DFT results

formula; symmetry; system; theory; m_e* [mₑ]
KHBr2; I4/mcm; +4.5% shear strain between [001] and [100]; rSCAN; 0.35
SrZrSbPO8; Cm; -; HSE06; 0.82
LiHgSeH; R-3m; -; PBEsol; 0.12
AlGa3O6; R3; +2% biaxial strain in the (0001) plane; r2SCAN; 0.28